Cd2Hg2Se3Te (P-4m2) was studied in DFT (PBEsol), where its bulk modulus equals 49 GPa.
RbLiCdO2 (C2/m) was studied in HSE06 hybrid DFT, where its theoretical band gap equals 2.64 eV.
Within WC, Ga2YSr (Amm2) (remark: doubtful: the average over energy may be far from the value at the Fermi level itself, and can even change the other way) is found to have a density of states within about 0.2 eV of the Fermi level of 0.733 states/eV per atom.
PtCoCa2N2 (Pmmm) was studied in DFT (PBEsol), where its volume equals 15.2 Å³ per atom.
Within PBE0-1/3, ZnCd2MgS2O2 (Pm) is found to have a bulk modulus of 88 GPa.
Within PBEsol+SOC, GaFeMn2 (F-43m) ((001) in-plane biaxial strain of -3%) is found to have a theoretical band gap of 0.00 eV.
Within DFT (PBEsol), Ga2Ni8NbTi (P-1) is found to have a bulk modulus of 201 GPa.
Within DFT (PBEsol), BaSr3Ni4Si4 (I4mm) (at 3 GPa) is found to have a theoretical band gap of 0.00 eV.